fully OH-covered 4H-SiC(0001) with one OH on each top Si site, reaction O-H* + MoF6 → O-MoF5* + HF, in-plane cell area 0.98 nm²
functional: HSE06-D3(BJ)//r2SCAN+rVV10
remark: r2SCAN+rVV10 missed its lab check on barriers; a higher saddle may lie on the way; an electron probably moves on adsorption; its electronic state is in doubt; on the hexagonally stacked one of this polytype's two terraces
activation barrier (from the adsorbed state): 0.18 eV

hydroxylated monoclinic HfO2(001) with 7.6×10¹⁴ cm⁻² bridging OH groups, reaction O-H* + Si2Cl6 → O-Si(SiCl3)Cl2* + HCl (first ligand exchange; SiCl3 = trichlorosilyl), in-plane supercell area 1.06 nm²
functional: HSE06-D3(BJ)//r2SCAN+rVV10
remark: r2SCAN+rVV10 missed its lab check on barriers; a higher saddle may lie on the way; a lower path may exist
activation barrier (from the adsorbed state): 1.95 eV
transition-state energy (relative to the separated reactants): -0.51 eV
reverse barrier (from an intermediate): 1.81 eV
overall barrier (largest rise from any state to a later one, desorption included): 1.95 eV

a-SiO2 surface with an areal OH density of 4.1 × 10¹⁴ cm⁻², reaction O-H* + SiH2(NHtBu)2 → O-SiH(NHtBu)2* + H2 (first ligand exchange), A_cell = 1.45 nm²
functional: HSE06-D3(BJ)//r2SCAN+rVV10 with a ωB97M-V cluster correction
remark: r2SCAN+rVV10 missed its lab check on barriers; one patch of a glass that a learned potential made
activation barrier (from the adsorbed state): 1.86 eV
transition-state energy (relative to the separated reactants): 0.49 eV
reverse barrier (from the adsorbed products): 2.61 eV
overall barrier (largest rise from any state to a later one, desorption included): 1.86 eV

bare TiN(100), reaction WOCl4 → WOCl3* + Cl*, 1.16 nm² cell
functional: r2SCAN+rVV10
remark: this method missed its lab check on barriers
activation barrier (from the adsorbed state): 0.72 eV
transition-state energy (relative to the separated reactants): -4.38 eV

a-Si3N4 with an areal density of 4.3 per nm² for NH2 and 4.3 per nm² for NH, reaction butanal → C4H8O* (in which the surface's Si-N bond parts), in-plane cell area 1.16 nm²
functional: HSE06-D3(BJ)//r2SCAN+rVV10
remark: r2SCAN+rVV10 missed its lab check on barriers; its edge-sharing tetrahedra may be unusually reactive; one patch of a glass that a learned potential made; the slab has a lower form
activation barrier (from the adsorbed state): 0.79 eV
transition-state energy (relative to the separated reactants): 0.05 eV

Si(100)-(2×1) surface with every surface dimer terminated by one H per atom, etch step (*Si)2(*SiH)SnF + HF(g) + H2O(g) → (*Si)(*SiH)SnF2 + *SiH + H2O(g) (HF breaking the Sn-Si back bond, with H2O as the proton's relay; Sn in place of the reacting Si atom), 1.18 nm² slab cell
functional: ωB97M-V//r2SCAN+rVV10
remark: r2SCAN+rVV10 missed its lab check on barriers
activation barrier (from the adsorbed state): 1.91 eV
transition-state energy (relative to the separated reactants): 0.84 eV
reverse barrier (from the adsorbed products): 1.42 eV

H-covered Si(001)-2×1, strained by −3.0% in its plane, reaction Sn (second layer) + Si (top layer) → Sn (top layer) + Si (second layer) (direct exchange between the top two layers; the two bonded atoms swap places directly, with no adatom or vacancy to help), 2.22 nm² cell
functional: RPBE//r2SCAN+rVV10
remark: not checked against measurements
activation barrier: 2.15 eV
reverse barrier: 2.28 eV

Ge(100)-(2×1), with one H on each dimer atom, reaction Ge-H* + BuSH → Ge-SBu* + H2 (BuSH = butanethiol), 1.28 nm² cell
functional: r2SCAN+rVV10
remark: this method missed its lab check on barriers
activation barrier (from the adsorbed state): 1.67 eV
transition-state energy (relative to the separated reactants): 1.28 eV

hydrogenated amorphous silicon carbonitride (SiCN:H) with 39% H (modelled as Si36N22C28H54), reaction Si-C + CH3OH → Si-OCH3 + H-C of one molecule with one Si-C bond, at the bond with the lowest transition state found
functional: PBE0-D3(BJ) on r2SCAN+rVV10 geometries
remark: barely checked against measurements; the glass is a bond-switching model; probably about 0.2 eV too low, to judge by coupled cluster on molecules
activation barrier (from the molecule's lowest state beside the bond): 0.97 eV

non-crystalline Al2SiO5, reaction Al-O + H2O → Al-OH + H-O of one molecule with one Al-O bond, local geometry of one site picked for low-energy transition and final states: 1.7 Å bond from the attacked Al (4 O ligands) to the leaving O (bound to 2 Al, 126° apart)
functional: rev-vdW-DF2 on r2SCAN+rVV10 geometries
remark: barely checked against measurements; a learned potential made the glass; other bonds change too; probably about 0.2 eV too low, to judge by coupled cluster on molecules; the search is unsure in glasses with a metal; includes the molecule's move from another atom, where it may react more easily; next to no barrier is left with zero-point energy; the attacked bond doesn't fully break
activation barrier (from the molecule's lowest state beside the bond): 0.04 eV

fluorinated β-Ga2O3(010), with 11.6 F per nm², ligand transfer F* + HCOOH → HCOO* + HF, which hands HCOO to a top Ga atom (originally bonded to 3 F and 2 O), 1.37 nm² cell
functional: HSE06-D3(BJ)//r2SCAN+rVV10
remark: r2SCAN+rVV10 missed its lab check on barriers; a lower path may exist; the barrier may be largely the molecule's release from another site; the saddle may be that of another motion; the surface is metastable, as it has a lower form
activation barrier (from the adsorbed state): 1.09 eV
transition-state energy (relative to the separated reactants): -0.42 eV
reverse barrier (from the adsorbed products): 1.04 eV

bare (0001) surface of α-Al2O3, etch step *OH + *OH → *O + H2O(g) (H2O forming from OH and a neighbouring OH; once the site has reacted with 2 HCl), 1.37 nm² slab cell
functional: RPBE//r2SCAN+rVV10
remark: not checked against measurements; the initial surface may have a lower form
activation barrier: 1.13 eV
reverse barrier (from the adsorbed products): 0.04 eV
overall barrier (largest rise from any state to a later one, desorption included): 1.61 eV